DFT results

Task: estimate the r2SCAN+rVV10 result for 2,2,6,6-tetramethyl-3,5-heptanedione (enol) adsorbed on W(110), with half a layer of O in threefold hollows (2×1) (coverage 0.59 per nm², intact).
Answer: shortest bond from adsorbate O to surface W 2.21 Å, largest change in oxygen-hydrogen bond length on adsorption -0.050 Å, largest change in carbon-oxygen bond length on adsorption 0.019 Å and largest change in C-C bond length on adsorption -0.013 Å